1. uncovered (111) face of rhodium, surface Rh atom (bonded to H and 9 Rh, and to Si of the adsorbate; 0.2 Å above the adsorbate-free surface's top heavy atom) beside reacted SiH(NMe2)3 (split into C6H18N3Si (on Rh) and H (on Rh)), coverage 1.01 per nm²: RPBE ΔSCF on r2SCAN+rVV10 geometries (remark: its lab check passed, but had no case like this; other products may be lower) core-level Rh 3d5/2 binding energy (from the Fermi level, calibrated to one measured line) 307.09 eV, core-level Rh 3d5/2 binding-energy shift (relative to the substrate's own line) -0.13 eV